WMo₃S₈ [Imm2], Fe at the Mo position (site 1 of 2), 1 of 6 replaced by r²SCAN+rVV10 => net spin magnetic moment per cell 2 Bohr magnetons, highest spin magnetic moment among all atomic sites 2.289 Bohr magnetons
MgZnO2 [Cm], neutral Mg vacancy (site 3 of 4), 32-atom cell by r2SCAN => net spin magnetic moment per cell 1.999 Bohr magnetons, highest spin magnetic moment among all atomic sites 0.439 Bohr magnetons